We ran r2SCAN on a lead-on-indium substitution in tetragonal InAu$_5$ (space group P4/mmm) (1 in 4) and found that its unit-cell parameter a is 3.633 Å, its length of lattice vector c is 8.539 Å, its average nearest-neighbor distance at the 10-coordinate dopant site is 2.997 Å and its per-atom volume change ΔV/V$_0$ is 1.725 %. We ran HSE06 on the (111) surface of L12 CrPt3 (space group Pm-3m) (4.5 Å film) and found that its theoretical energy band gap is 0.00 eV. When PuRu2Si2 (space group I4/mmm) is calculated with PBEsol, the unit-cell parameter a is 4.098 Å and the length of lattice vector c is 9.694 Å. We ran LDA on the (100) facet of tetragonal MgC$_2$ (space group P4$_2$/mnm) (7.8 Å film) and found that its EA is 4.05 eV. When an aluminum-on-boron substitution (site 3 of 4) in monoclinic NiCo$_2$FeB$_4$ (space group Pm) (1 in 16) is calculated with OFR2 (remark: doubtful: it includes the strain energy of another functional's geometry), the substitutional energy is 2.16 eV. When monoclinic ordered CdGeAs$_{0.5}$P$_{1.5}$ (space group C2) is calculated with LDA, the volume is 22.4 Å^3/atom. We ran r2SCAN on the (110) facet of monoclinic PtIrLa$_3$ (space group C2/m) (8.2 Å film) and found that its surface energy σ is 1.00 J/m^2. We ran r2SCAN+D3(BJ) on Ca substituting for Te in TeO3 (space group R-3c) (1 in 8) and found that its net spin magnetic moment per cell is 4 μ_B and its largest on-site spin moment is 0.418 μ_B. We ran PBEsol+SOC on the (110) facet of cubic SnCoFeTi (space group F-43m) (4.2 Å film) (remark: doubtful: it includes the strain energy of another functional's geometry) and found that its surface energy σ is 1.94 J/m^2. We ran LDA on Fe substituting for Co in Co2PtPdSi2 (space group P4mm) (12.5% Fe) and found that its DOS near E$_F$ (about ±0.4 eV) is 0.791 states/eV per atom, its spin polarization near the Fermi level is -20.89 %, its net spin magnetic moment per cell is 3.698 μ_B and its largest on-site spin moment is 2.193 μ_B. When neutral interstitial fluorine in rhombohedral AgScNa$_2$F$_6$ (space group R3) (30-atom cell, from the pure elements) is calculated with PBEsol, the formation energy E$_f$ is -0.94 eV. When the (010) facet of orthorhombic ordered MgS$_{0.5}$Se$_{0.5}$ (space group Pmmn) (5.3 Å film) is calculated with PBEsol, the EA is 2.89 eV. When Ga substituting for Zn in LiNbO3-type ZnGeO3 (space group R3c) (1 in 8) is calculated with r2SCAN, the unit-cell parameter a is 5.029 Å, the length of lattice vector c is 13.24 Å, the average nearest-neighbor distance at the 3-coordinate dopant site is 1.942 Å and the per-atom volume change ΔV/V$_0$ is 1.982 %. We ran PBEsol on hexagonal MoZnN$_2$ (space group P6$_3$/mmc) (remark: doubtful: the gap is so narrow that the bands may be inverted) and found that its directionally averaged hole effective mass (harmonic mean) is 0.800 mₑ. When a neutral Si-on-Cu antisite (next to 2 Cu and 1 Si) in Ca3Cu4Si2 (space group C2/m) (27-atom cell, from the pure elements) is calculated with r2SCAN+rVV10, the formation energy E$_f$ is -1.02 eV. When a neutral gold antisite on the palladium site in tetragonal Au$_2$PdCr (space group P4/mmm) (32-atom cell, from the pure elements) is calculated with PBEsol, the formation energy E$_f$ is 0.43 eV. We ran r2SCAN on the (010) facet of monoclinic In$_2$B$_2$As$_3$Sb (space group Cm) (7.4 Å film) and found that its ⟨d$_{NN}$⟩ is 2.234 Å, its film thickness t from the outermost nuclear positions is 6.527 Å and its min. internuclear distance is 2.015 Å. We ran HISS on the (100) facet of monoclinic Rb$_2$Si$_2$Se$_5$ (space group C2/c) (7.9 Å film) (remark: doubtful: it includes the strain energy of another functional's geometry) and found that its surface energy σ is 0.10 J/m^2. We ran HSE06 on the (10-10) facet of trigonal AlGa$_2$Pd$_2$ (space group P-3m1) (11.0 Å film) and found that its DOS near E$_F$ (about ±0.2 eV) is 0.328 states/eV per atom. When cubic ordered Ta$_{0.5}$Nb$_{0.5}$W (space group Fm-3m) is calculated with r2SCAN+SOC, the DOS near E$_F$ (about ±0.2 eV) is 0.710 states/eV per atom and the mean Fermi speed is 6.647 10⁵ m/s. When trigonal ordered Cd$_{0.25}$Zn$_{0.75}$S$_{0.5}$Te$_{0.5}$ (space group P3m1) is calculated with PBEsol, the θ$_D$ from elastic constants is 242.2 K. We ran HSE12s on an iridium-on-platinum substitution in hexagonal Pd$_3$Pt (space group P-6m2) (1 in 9) and found that its DOS near E$_F$ (about ±0.4 eV) is 1.248 states/eV per atom. We ran HSE06 on the (11-20) facet of trigonal GaZn$_2$Au$_2$Sc (space group P-3m1) (6.7 Å film) and found that its theoretical energy band gap is 0.00 eV. When a neutral platinum vacancy (next to 2 Mo and 10 Pt) in hexagonal Pt$_5$Mo (space group P-62m) (36-atom cell) is calculated with HSE06, the DOS near E$_F$ (about ±0.4 eV) is 0.730 states/eV per atom.